r2SCAN gives CaSn2O5 (Cmcm) a mean atomic volume of 14.2 Å³ per atom.